InGaZnO4 in a low-density amorphous state at 4.75 g/cm³, H atom (neighbours Zn at 1.67 Å (which has 3 O), In at 2.12 Å (4 O); nearest O at 2.61 and 2.64 Å) at interstitial H (charge -1; as H on metal; nearest metals Zn at 1.7 Å, In at 2.1 Å, Zn at 2.9 Å, In at 2.9 Å and Ga at 3.3 Å) by HSE06 on r2SCAN geometries (remark: such values missed their lab check, which had only other elements; a learned potential made the glass; usually not the lowest form at this charge) -> quadrupole coupling C_Q of ²H 0.048 MHz, field-gradient asymmetry η 0.32